crystal & symmetry & system & method & remark & result \\
\hline
Ga$_{4}$AlAs$_{5}$ & I$\bar{4}$ & - & DFT (LDA) & - & hole effective mass (harmonic mean over directions) 0.113 m₀; G$_{H}$ 45.24 GPa; Hill-averaged Young's modulus 112.7 GPa; Hill-averaged Poisson ratio 0.245; theoretical Vickers hardness (H$_{v}$, empirical model) 6.832 GPa \\
Sr2CaNP & Imma & on the lattice of Sr2CaNAs & BLYP+D3 & - & hole effective mass (harmonic mean over directions) 0.336 m₀ \\
KMgIrCl$_{6}$ & P312 & - & DFT-r2SCAN & - & hole effective mass (harmonic mean over directions) 3.308 m₀; optical transition energy (median) 9.694 eV \\
HfTi$_{2}$SiO$_{8}$ & Pmmn & - & AM05 & - & hole effective mass (harmonic mean over directions) 2.143 m₀ \\
C$_{2}$H$_{12}$F$_{6}$N$_{6}$Ti & C2/m & - & DFT (LDA) & doubtful & hole effective mass (harmonic mean over directions) 2.284 m₀ \\
LiCaLuF$_{6}$ & P3 & +1.6% uniaxial strain along [1-100] & DFT-PBEsol & doubtful & hole effective mass (harmonic mean over directions) 8.851 m₀ \\
Pb$_{2}$Cd$_{2}$S$_{3}$Se & R3m & - & DFT-PBEsol & - & hole effective mass (harmonic mean over directions) 0.460 m₀ \\
CsBaP & F$\bar{4}$3m & - & DFT-r2SCAN & - & hole effective mass (harmonic mean over directions) 1.072 m₀; optical transition energy (median) 3.519 eV \\
LiLa$_{2}$NbO$_{6}$ & P2$_{1}$/c & - & DFT-r2SCAN & doubtful & hole effective mass (harmonic mean over directions) 2.430 m₀ \\
Pb3STeSe & C2/m & +1.2% (100) biaxial strain & r2SCAN+rVV10 & doubtful & hole effective mass (harmonic mean over directions) 0.140 m₀ \\
Mg$_{5}$TeSe$_{4}$ & Immm & -1% biaxial strain in the (100) plane & DFT-r2SCAN & - & hole effective mass (harmonic mean over directions) 0.464 m₀; strain-induced change in total energy 1.922 meV/atom; direction-averaged in-plane stress σ$_{ip}$ (positive for tension) -1.418 GPa \\
Sb$_{6}$SeTe$_{8}$ & P3m1 & - & r2SCAN+rVV10 & doubtful: the gap is so narrow that the bands may be inverted & hole effective mass (harmonic mean over directions) 0.117 m₀ \\
PbNiC$_{2}$O$_{6}$ & R$\bar{3}$m & at 2.5 GPa & DFT-HSE06 & - & hole effective mass (harmonic mean over directions) 1.595 m₀; maximum local spin moment 1.772 μB \\
CsAsS$_{3}$ & Immm & - & mBEEF & doubtful & hole effective mass (harmonic mean over directions) 1.645 m₀ \\
C$_{10}$H$_{4}$F$_{2}$O$_{2}$S & Pnma & at 6 GPa & rVV10 & - & hole effective mass (harmonic mean over directions) 2.047 m₀ \\
Pb3O4 & Pbam & +1% uniaxial strain along [100] & optB88-vdW & - & hole effective mass (harmonic mean over directions) 0.589 m₀ \\